Computed values

Formula	Case	Theory	Remark	⟨Z*aa⟩ of O [e]	Average O Born charge Z* parallel to b [e]	Mean Born effective charge Z*cc of O [e]
rutile-type TiO2 with 2 substitutional Sc on the Ti sublattice and 1 vacancy on the O sublattice per 24-formula-unit cell	most stable ordering identified (P1), optimized at zero stress, undistorted rutile axes labeled so that a ≤ b	PBEsol on r2SCAN+rVV10 geometries	not checked against measurements	-2.93	-2.92	-3.57
GdScO3 with the perovskite structure	(110) thin film at a biaxial misfit strain of -2%, Pnma symmetry, a ≤ b in pseudocubic notation	PBEsol on r2SCAN+rVV10 geometries	not checked against measurements	-2.71	-2.71	-2.50
superlattice of alternating (111) layers of rock-salt MgO and ZnO	(m, n) = (2, 2) cation planes, stress σ = 0, SG R-3m, pc axes a ≤ b ≤ c	PBEsol on r2SCAN+rVV10 geometries	not checked against measurements	-2.16	-2.16	-2.16
rutile TiO2 supercell of 8 formula units with 1 Ti replaced by Zn and another 1 Zn added interstitially	most stable ordering identified (P1), optimized at zero stress, undistorted rutile axes labeled so that a ≤ b	PBEsol on r2SCAN+rVV10 geometries	not checked against measurements; functionals give different forms of the rutile cell	-2.78	-2.85	-3.30
Ruddlesden-Popper Sr5Ti4O13 supercell (2 f.u.) containing 2 La on the Sr sublattice and 2 Al on the Ti sublattice	lowest-energy configuration found, zero stress, SG P-1, ideal RP-cell axes a ≤ b	PBEsol on r2SCAN+rVV10 geometries	not checked against measurements; its symmetry isn't settled	-2.90	-2.90	-2.75